r²SCAN gives ScPt3Al2 (space group P63/mmc) an unscreened free-carrier plasma energy ħω_p of 4.35 eV, a lowest bare plasma energy over all polarisations of 3.31 eV, a lowest-energy plasmon of 17.40 eV, an absorptance averaged over the solar spectrum in the opaque limit of 45 %, a luminous transmittance of a 10 nm thick film of 35 % and a spectral width of the indefinite-permittivity range of 0.00 eV.
r2SCAN+rVV10 predicts that C₁₅H₁₇NO₄ (space group P-1) has a cell volume per atom of 8.5 Å³/atom.
r2SCAN+rVV10 predicts that KNdGeS4 (space group P21) has a number of 3p electrons per sulfur atom in filled states of 4.7 and a normalized first moment of the occupied S 3p projected density of states about the VBM of -1.75 eV.
r2SCAN+U predicts that CsV(SO4)2 (space group P-3) has a number of 5p electrons per cesium atom in filled states of 6.0, a normalized first moment of the occupied Cs 5p projected density of states about the VBM of -6.75 eV, a number of 3d electrons per vanadium atom in filled states of 3.0, a normalized first moment of the occupied V 3d projected density of states about the VBM of -2.22 eV, a number of 3p electrons per sulfur atom in filled states of 1.2 and a normalized first moment of the occupied S 3p projected density of states about the VBM of -7.49 eV.